SrPbCu4O4 (P21/c) | r2SCAN+U | bulk elastic modulus: 57 GPa